Calculated properties

1. Bi₃InTe₄ [Pm]: r2SCAN+rVV10 elongation of the equilibrium crystal shape 1.02, flatness of the Wulff polyhedron 2.97, Wulff area ratio A_{hkl}/A_total for the dominant form 57 %, weighted surface energy γ̄ (Wulff shape) 0.29 J m⁻², formation energy E_f of 5 nm NPs -0.154 eV/atom
2. GaGeSe [R-3m]: r2SCAN+D4 shear modulus of elasticity 23 GPa, modulus of elasticity 57 GPa
3. Ag₂In₂TeS₃ [C2], neutral V_S center, S-rich: r2SCAN+rVV10 formation energy 1.90 eV
4. Ba₄As₃ [I-43d], (1 0 0)-oriented surface: r2SCAN+rVV10 workfunction 2.29 eV